Computed values

Within r2SCAN+rVV10, imiterite (Ag2HgS2) (space group No. 14) is found to have a minimum phonon wavenumber over q = 0 optical modes and cell-doubling modes (r²SCAN with a dispersion correction) of 21 cm⁻¹.

Within r2SCAN+rVV10, Ag2S (space group No. 63) is found to have a minimum phonon wavenumber over q = 0 optical modes and cell-doubling modes (r²SCAN with a dispersion correction) of 17 cm⁻¹.

Within r2SCAN+rVV10, Ag2TeS3 (space group No. 9) is found to have a minimum phonon wavenumber over q = 0 optical modes and cell-doubling modes (r²SCAN with a dispersion correction) of 25 cm⁻¹.